{"compound": "Ru atom occupying an Nb site in amorphous NbN", "system": "site average", "method": "DFT (r2SCAN)", "remark": "a learned potential made the glass", "atoms-in-molecules (AIM) charge on Ru [e]": 0.20, "Bader volume of Ru [Å³]": 15.8, "atomic magnetic moment of Ru [μ_B]": 0.0, "dNN of Ru [Å]": 2.04}
{"compound": "amorphous InGaZnO4 with a low mass density of 4.75 g cm⁻³", "system": "O atom (bonded to 2 In and 1 Zn at 1.94 to 2.07 Å), pristine structure from quench run 5", "method": "r2SCAN with semicore states", "remark": "such values missed their lab check; a learned potential made the glass; the sign means little, as η is near 1", "electric quadrupole coupling constant C_Q of the O-17 nucleus [MHz]": 5.58}
{"compound": "a-Si3N4 slab terminated by NH2 (4.3 nm⁻²) and NH (4.3 nm⁻²)", "system": "reaction [C5H7O2]* + Hf(OtBu)4 → OtBu* + [C5H7O2]Hf(OtBu)3 (Hf(OtBu)4 = tetrakis(tert-butoxo)hafnium) at a full inhibitor layer of acetylacetone (enol) (bound by Hacac + NH2* → C5H7O2* + NH3; 3.4 per nm²), 1.16 nm² surface unit cell", "method": "rev-vdW-DF2//r2SCAN+rVV10", "remark": "not checked against measurements; crowded by its periodic images; from a constrained structure, not a true saddle; its edge-sharing tetrahedra may be unusually reactive; one patch of a glass that a learned potential made; the slab has a lower form", "ETS − EIS, with the adsorbed state as initial state (IS) [eV]": 7.34}
{"compound": "Mo(110) with a terrace F coverage of 0.9 nm⁻²", "system": "etch step *MoO2F + *F → MoO2F2(g) (the Mo is an adatom, and takes F from the terrace), surface unit cell of 1.12 nm²", "method": "transition-state theory on r2SCAN+rVV10", "remark": "not checked against measurements; the products lie above the transition state", "log10 of the first-order rate constant k (s⁻¹) for crossing the barrier at 25 °C": -0.2, "log10 of the first-order rate constant k (s⁻¹) for crossing the barrier at 250 °C": 5.2, "log10 of the first-order rate constant k (s⁻¹) for crossing the barrier at 600 °C": 8.1}
{"compound": "elementary step CHNH2* → NH2* + CH* on IrAl(110) with mixed Al/Ir termination", "method": "RPBE//rev-vdW-DF2", "remark": "not checked against measurements", "reaction energy with each species adsorbed separately [eV]": 0.42}
{"compound": "4H-SiC", "space_group": "P63mc", "system": "Ag at an interstitial site, charge-state-specific ground-state geometry", "method": "DFT (r2SCAN)", "remark": "not checked against measurements", "minimum principal component of the elastic dipole tensor, charge state +1, Fermi level at the valence band maximum (positive for expansion) [eV]": 22.4, "median eigenvalue of Pij for q = +1 and EF = Ev (positive = lattice expansion) [eV]": 29.4, "largest principal value of the elastic dipole tensor in charge state +1 with the Fermi level at the VBM (positive for lattice expansion) [eV]": 29.4}
{"compound": "perovskite compound CaZrO3", "system": "P21/m film in (001) orientation, strained -1% along both in-plane directions", "method": "r2SCAN+rVV10", "remark": "not checked against measurements", "strain energy with respect to the stress-free structure [meV per formula unit]": 13.1, "average in-plane stress (tensile positive) [GPa]": -3.3}
{"compound": "hydrogen-terminated silicon (110) with one Si-H bond per top-layer atom", "system": "etch step (*Si)(*SiH)2SiF + H2O(g) → (*SiH)2SiF(OH) + *SiH (H2O breaking the Si-Si back bond), 1.25 nm² supercell", "method": "r2SCAN+rVV10", "ZPE correction to the activation energy from the adsorbed state [eV]": -0.01, "transition-state ZPVE relative to that of the separated reactants [eV]": 0.04, "zero-point energy correction to the adsorption energy prior to reaction [eV]": 0.05, "ZPE correction to the reaction energy (separated reactants → product) [eV]": 0.00}
{"compound": "W(110) with a terrace F coverage of 3.5 nm⁻²", "system": "etch step *WF2 + *F → WF3(g) (the W is an adatom, and takes F from the terrace), surface unit cell of 1.13 nm²", "method": "r2SCAN+rVV10", "remark": "not checked against measurements", "reaction energy with the adsorbed products as the final state [eV]": 1.02, "reaction energy to the adsorbed product in its lowest form found [eV]": 0.14}
{"compound": "interstitial H near the a-HfO2/a-InGaZn4O7 interface", "system": "on the a-InGaZn4O7 side, 0.5 Å from interface 2, bonds: 1 O at charge +1, 2 Zn at charge -1", "method": "hybrid DFT (HSE06)", "remark": "one site in one model; one charge is only metastable; the glass itself may hold the carrier; its depth differs with its charge; this method missed its lab check; includes rebonding", "mass-weighted displacement ΔQ between charge states +1 and -1 [amu^½ Å]": 14.3}
{"compound": "H_i in amorphous Ga2O3", "system": "180-atom cell, configuration 3, Fermi energy at the conduction band edge, ½H2 reference", "method": "hybrid DFT (HSE06)", "remark": "a learned potential made the glass; not checked against measurements", "formation energy at the most stable site in charge state +1 [eV]": -0.21, "lowest formation energy over sites at charge -1, considering only hydride configurations at -1 [eV]": 0.36}
{"compound": "the aqueous equilibrium [Sb(OH)4]⁻ + C4H6O6 ⇌ [Sb(C4H3O6)(OH)]⁻ + 3 H2O", "system": "ligand, in any protonation state: L-tartrate", "method": "ωB97M-V/C-PCM//B3LYP-D4 with no outer waters", "remark": "not checked against measurements, and ωB97M-V/SMD's mean absolute error on binding constants is 8.1 log units", "decimal logarithm of the equilibrium constant K at 25 °C": 12.2}
{"compound": "AlN(10-10), with one NH2 on each top Al and one H on each top N", "system": "band of the C-H stretch of CH2 bonded to C and N (the 3rd highest in wavenumber of 3 such; 4 modes per cell) at the reacting site after the step N-H* + Hf(NEtMe)4 → N-Hf(NEtMe)3* + HNEtMe, 0.9 nm² cell", "method": "rev-vdW-DF2", "remark": "the product may have lower forms", "average length of the stretching bonds [Å]": 1.116}
{"compound": "amorphous indium gallium zinc oxide with an atomic ratio of In:Ga:Zn = 3:1:1", "system": "O atom (bonded to 2 Ga and 1 Zn; 3.53 Å from the defect) at an O vacancy (charge +2; the missing O was bonded to 2 In and 2 Zn; nearest metals Zn at 2.2 Å, Zn at 2.7 Å, In at 2.9 Å, Ga at 3.1 Å and Ga at 3.1 Å)", "method": "DFT (r2SCAN)", "remark": "such values missed their lab check; a learned potential made the glass", "electric quadrupole coupling constant C_Q of the O-17 nucleus [MHz]": 4.87, "quadrupolar asymmetry parameter ηQ": 0.28}
{"compound": "Si–Si bond rupture in aqueous medium with F⁻ as the etching species (silicon represented by the cluster Si(SiH3)2(OH)–SiH3)", "system": "associative pathway, 3 additional explicit waters, etchant concentration 1 mol/L", "method": "DLPNO-CCSD(T)/CBS//B3LYP-D4 plus ωB97M-V/SMD solvation", "remark": "this method missed its lab check", "Gibbs free energy of association of the separated reactants into the reactant complex at 25 °C [kJ mol⁻¹]": 21.2, "Gibbs energy of activation Δ‡G for TS1 measured from the isolated reactants (formation of the Si-F bond, 25 °C) [kJ mol⁻¹]": 53.7, "ΔG(INT) vs. separated reactants (adduct, 25 °C) [kJ mol⁻¹]": 49.0, "TS2 free energy referenced to the infinitely separated reactants (Si–Si bond rupture and H transfer, 25 °C) [kJ mol⁻¹]": 74.4, "Gibbs free energy of the product complex relative to the separated reactants at 25 °C [kJ mol⁻¹]": -47.9}
{"compound": "free-standing ZrO2 slab (parent phase: polar orthorhombic Pca21, orientation: (111), cation layers: 5)", "system": "c as the polar axis, 4 surface oxygen exchanged one-for-one for NH on each side per 46 Å² cell", "method": "r2SCAN on r2SCAN+rVV10 geometries", "remark": "not checked against measurements", "parent-crystal ΔE vs. bulk monoclinic (P21/c) [meV per cation]": 50.0}